We ran r²SCAN on LuRu2In (space group Fm-3m, No. 225) (remark: the magnetic order is undecided) and found that its magnetization M is 0.13 Bohr magnetons per atom.
When Np4Se7S3 (space group Pm, No. 6) is calculated with r²SCAN (remark: the magnetic order is undecided), the magnetization M is 1.00 Bohr magnetons per atom.